compound  space group  case  theory  remark  result
aluminum nitride  No. 186  wurtzite-type, equal biaxial tensile strain parallel to (112̄0), out-of-plane lattice parameter optimized  GGA-PBEsol  not checked against measurements  biaxial σ_ideal (true stress, first peak) 40.2 GPa; biaxial engineering strain at peak stress 16 %
hafnium oxide  No. 14  baddeleyite phase, a < b < c, β = 100°, equibiaxial tensile strain in the (100) plane, relaxed along the plane normal  r²SCAN  not checked against measurements; the functionals may not fail in the same way  biaxial σ_ideal (true stress, first peak) 15.7 GPa; biaxial engineering strain at peak stress 5 %; ideal biaxial strength normalised to the biaxial modulus (σ_max/M) 0.036
tungsten  No. 229  (110) biaxial tension, equal in-plane strains, zero out-of-plane normal stress  r²SCAN  not checked against measurements; in r2SCAN an instability sets in before the peak  biaxial σ_ideal (true stress, first peak) 30.2 GPa; biaxial engineering strain at peak stress 10 %; ideal biaxial strength normalised to the biaxial modulus (σ_max/M) 0.052